Simulation summary

- tetragonal SnCdCuAgS4 [I-4]: r2SCAN meta-GGA electron effective mass m* 0.09 m0
- rhombohedral Cs3PS3 [R3m]: TM (remark: doubtful) electron effective mass m* 0.94 m0
- orthorhombic Ca4NPSe [Cmcm]: r2SCAN meta-GGA electron effective mass m* 0.39 m0
- orthorhombic ordered In0.5Ga0.5S [Pmn21]: PBEsol+D3(BJ) electron effective mass m* 0.26 m0